Computed values

Al5P2As3 (space group Imm2, No. 44) | PET-MAD-S 1.6+D3(BJ) (machine-learned potential) | volume: 22 Å³ per atom